Simulation summary

Cr diffusion via vacancies in zirconium carbide (ZrC) (#225) (substitutional on the Zr site, paired with V_Zr) was studied in DFT-r2SCAN, where its chromium Bader net charge in the minimum-energy state equals 1.32 e, its Cr magnetic moment in the lowest-energy configuration equals 2.20 μ_B, its relaxation volume Ω_rel of the lowest-energy state equals -4.0 Å^3 and its d_min(Cr-C) in the lowest-energy configuration equals 2.08 angstrom.
Within DFT-r2SCAN, interstitial Cr diffusion in titanium silicide (TiSi2) (#63) (setting with a shortest and b longest) is found to have a chromium Bader net charge in the minimum-energy state of -0.47 e, a Cr magnetic moment in the lowest-energy configuration of 0 μ_B, a relaxation volume Ω_rel of the lowest-energy state of 20.8 Å^3, a d_min(Cr-Si) in the lowest-energy configuration of 2.17 angstrom and a d_min(Cr-Ti) in the lowest-energy configuration of 2.59 angstrom.
Within DFT-r2SCAN, substitutional Cr in Nb (#229) is found to have a Bader charge on Cr of -0.20 e, a local magnetic moment on Cr of 2.78 μ_B, a relaxation volume ΔV_rel of -3.6 Å^3 and a shortest Cr-Nb interatomic distance of 2.84 angstrom.
Within DFT-r2SCAN, Cr substituting for Ti in titanium aluminum nitride (TiAlN2) (#141) (atomically ordered alloy) is found to have a Bader charge on Cr of 1.56 e, a local magnetic moment on Cr of 2.31 μ_B, a relaxation volume ΔV_rel of -1.2 Å^3 and a shortest Cr-N interatomic distance of 2.06 angstrom.
Cr diffusion via vacancies in rhodium silicide (RhSi) (#62) (Rh sublattice, paired with V_Rh, lattice parameters b < a < c) was studied in DFT-r2SCAN, where its chromium Bader net charge in the minimum-energy state equals 0.79 e, its Cr magnetic moment in the lowest-energy configuration equals 2.84 μ_B, its relaxation volume Ω_rel of the lowest-energy state equals -3.1 Å^3, its d_min(Cr-Si) in the lowest-energy configuration equals 2.44 angstrom and its d_min(Cr-Rh) in the lowest-energy configuration equals 2.76 angstrom.